First-principles data

1. a bilayer of α-In2Se3-type In2S3 (fourfold side down) on α-In2Se3-type In2S3 (fourfold side up) sliding from AcBbA BcCaB to AcBbA CaAbC stacking, under a vertical pressure of 4 GPa, sites lettered from the bottom, anions in capitals: r²SCAN+rVV10 (remark: not checked against measurements) absolute electrostatic potential step across an isolated α-In$_{2}$Se$_{3}$-type In$_{2}$S$_{3}$ layer on this lattice 1.64 V